First-principles data

[HSE] CuAu₂AsSe₄ (I-42m) (remark: doubtful: the cell and its end members may not have kept one structure): energy of mixing from Cu3AsSe4 and Au3AsSe4 in the I-42m structure = 18.97 meV/atom